Calculated properties

Task: estimate the a dielectric-dependent hybrid + SOC result for the NaxAg1−xNbO3 (x = 0.5)/SrSnxTi1−xO3 (x = 0.75) heterojunction (substrate: SrSn0.75Ti0.25O3(001)).
Answer: VBO (Na0.5Ag0.5NbO3 relative to SrSn0.75Ti0.25O3) 0.930 eV, calculated bandgap of Na0.5Ag0.5NbO3 2.533 eV and calculated bandgap of SrSn0.75Ti0.25O3 5.160 eV

Q: What does DFT-r2SCAN give for 6H-SiC(0001) with a Mg2Y overlayer?
A: The interface energy per unit area is 0.91 J/m^2.

Q: What does DFT-r2SCAN give for an interfacial Ge impurity occupying the Al, Ga or In site in the In0.5Al0.5As-on-In0.5Ga0.5As(001) heterostructure (1.44·10¹⁴ at./cm²)?
A: The site energy when replacing indium in the second atomic layer of In0.5Ga0.5As, with the main interface site taken as zero is 0.02 eV, the E_rel (Al site, In0.5Al0.5As interior, main interface site = 0) is 0.15 eV and the E_rel (In site, In0.5Al0.5As interior, main interface site = 0) is 0.09 eV.

Task: estimate the r²SCAN+rVV10 result for a film of I-42d CuAlSe2(103) on I-42d AgGaS2(103), fit 2.
Answer: work of separation W_sep 1.63 J/m^2, minimum distance across the interface 2.27 Å and interface dipole barrier -0.45 eV

Q: What does r²SCAN+rVV10 give for Ba(110)/Pd2Si(11−21)?
A: The equilibrium interfacial distance d_0 is 2.19 Å.

Task: estimate the r²SCAN+rVV10 with HSE06 band edges result for P-4m2 InGaAs2(112) [zincblende (110)] with a R-3c AlF3(10-14) overlayer.
Answer: VBO (AlF3 relative to InGaAs2) -7.33 eV and CBO (AlF3 relative to InGaAs2) 2.86 eV

Q: What does r²SCAN+rVV10 give for a film of Pm-3m ScPd3(111) on Fm-3m Rh(111)?
A: The ideal work of separation is 4.31 J/m^2, the minimum interfacial distance is 2.75 Å and the contact potential difference Φ(ScPd3) − Φ(Rh) is -0.61 eV.

Q: What does r²SCAN+rVV10 give for P31c Si3N4(10-10) on P42/mnm IrO2(100), which rearranged (remark: carriers leaked into the film; this method missed its lab check)?
A: The film ε_∞,zz (z along the surface normal) is 4.07.

Q: What does DFT-r2SCAN give for Ta5B6 on GaP(001)?
A: The interface energy per unit area is 1.40 J/m^2.

Q: What does r²SCAN+rVV10 give for a film of Fm-3m ZrO2(110) on P2/c ScNbO4(110)?
A: The ideal work of separation is 3.24 J/m^2, the minimum interfacial distance is 2.00 Å and the potential step due to the interface dipole is -1.13 eV.

Task: estimate the r²SCAN+rVV10 result for a film of P6_3/mmc MoS2(0001) on R-3c LaAlO3(0001).
Answer: ideal work of separation 0.38 J/m^2, minimum interfacial distance 2.99 Å and potential step due to the interface dipole 0.08 eV

Q: What does r²SCAN+rVV10 give for Ag(111)/MoN(10−10)?
A: The ideal work of separation is 1.49 J/m^2, the interfacial work of adhesion (bounded above by 2γ of the metal) is 1.49 J/m^2, the contact angle (CA) is 78 degrees and the equilibrium interfacial distance d_0 is 2.04 Å.

Task: estimate the r²SCAN with HSE06 band edges result for Pt3W/a-SiO2 (remark: a learned potential made the glass; doubtful).
Answer: Φ_Bp 4.387 eV

Q: What does DFT-r2SCAN give for Bi3Mn/a-ZrO2 (remark: a learned potential made the glass; this method failed a lab check: effective work function on HfO₂)?
A: The EWF is 4.322 eV.

Task: estimate the DFT-r2SCAN result for β-Ga2O3(100) with a PdCoO2 overlayer.
Answer: interface energy per unit area 0.47 J/m^2

Q: What does r²SCAN+rVV10 with HSE06 band edges give for P6_3/mcm Nb5N6(0001) deposited on P4_2/mnm TiO2(101) (remark: this method failed a lab check: a barrier's change between two metals on one substrate)?
A: The Φ_Bn is 0.45 eV and the Φ_Bp is 2.93 eV.

Task: estimate the DFT-r2SCAN result for substitutional Se at the SiO2/Si(110) interface, Si site, abrupt interface model (0.8·10¹⁴ at./cm²) (remark: another sort of site lies lower; an idealized interface; this method failed its lab check).
Answer: energy of segregation from the silicon interior to the interface -1.12 eV and ΔV_dopant (electron energy, SiO2 − Si) 0.02 eV

Q: What does r²SCAN+rVV10 give for a film of F-43m BAs(110) on Fdd2 Sr3P4(100)?
A: The minimum interfacial distance is 1.90 Å and the potential step due to the interface dipole is 0.95 eV.

Task: estimate the r²SCAN+rVV10 with HSE06 band edges result for C2/c SrSiO3(11-1) with a P3_121 Se(10-10) overlayer.
Answer: VBO (Se relative to SrSiO3) 2.42 eV and CBO (Se relative to SrSiO3) -2.46 eV

Q: What does r²SCAN+rVV10 give for a film of Pm-3n W(100) on P4_2/mnm MgF2(110)?
A: The minimum interfacial distance is 2.21 Å and the potential step due to the interface dipole is 0.21 eV.

Task: estimate the DFT-r2SCAN result for Si(001) with a Zr2Si overlayer, with interfacial Ga.
Answer: interface energy per unit area 0.59 J/m^2

Task: estimate the r²SCAN+rVV10 with HSE06 band edges result for Pnma BaSi2O5(100) with a Fd-3m C(111) overlayer.
Answer: VBO (C relative to BaSi2O5) 0.16 eV and CBO (C relative to BaSi2O5) -1.22 eV

Q: What does DFT-r2SCAN give for AlGaN2(0001) with a NbGe2 overlayer?
A: The interface energy per unit area is 2.00 J/m^2.

Q: What does HSE06 + SOC give for AlP/ZnS0.9375Se0.0625 on AlP(110) (remark: this method failed a lab check: barrier for electrons)?
A: The CBO (ZnS0.9375Se0.0625 relative to AlP) is 0.311 eV.

Task: estimate the DFT-r2SCAN result for bismuth replacing silicon at the interface between Ti5Si3(0001) and Si(111) (1.95·10¹⁴ at./cm²) (remark: a nearly equal site gives another shift; an idealized interface; this method failed its lab check).
Answer: ΔSBH for electrons (doped − undoped) -0.22 eV

Task: estimate the r²SCAN+rVV10 result for a film of C2/m Al2O3(100) on Fm-3m VN(100) (remark: an idealized interface; this method failed its lab check).
Answer: inverse interface capacitance 1/C_i (ions relaxed) 1.0 m²/F and relaxed-ion equivalent oxide thickness change ΔEOT 0.4 Å

Task: estimate the r²SCAN+rVV10 result for C2/m TaTe2(20-1) on Cmc21 Si2N2O(100).
Answer: minimum interfacial distance 2.07 Å

Task: estimate the r²SCAN+rVV10 with HSE06 band edges result for C2/c Li3TaO4(001) with a P-4m2 AlInAs2(001) [zincblende (100)] overlayer.
Answer: VBO (AlInAs2 relative to Li3TaO4) 3.17 eV and CBO (AlInAs2 relative to Li3TaO4) -1.59 eV

Q: What does r²SCAN with HSE06 band edges give for diamond(001) with a Mg2Cu overlayer (remark: this method failed its lab check)?
A: The Φ_Bn is 4.51 eV and the Φ_Bp is 0.78 eV.

Task: estimate the r²SCAN+rVV10 result for Cd(0001) on B-ended TiB2(0001) (aluminium diboride structure).
Answer: ideal work of separation 2.10 J/m^2, interfacial work of adhesion (bounded above by 2γ of the metal) 0.92 J/m^2, contact angle (CA) 0 degrees and equilibrium interfacial distance d_0 2.32 Å

Task: estimate the r²SCAN+rVV10 with HSE06 band edges result for Pm-3m Mg3NF3(100) on I-42d CuAlTe2(001).
Answer: VBO (Mg3NF3 relative to CuAlTe2) -1.26 eV and CBO (Mg3NF3 relative to CuAlTe2) 2.11 eV

Task: estimate the DFT-r2SCAN result for B in place of Ge at the interface of NiGe(010) on Ge(001) (1.55×10¹⁴ per cm²) (remark: an idealized interface; this method failed its lab check).
Answer: energy of segregation from the germanium interior to the interface -0.76 eV, energy of segregation to the interface from within NiGe -0.74 eV and site energy inside NiGe with respect to that inside Ge -0.01 eV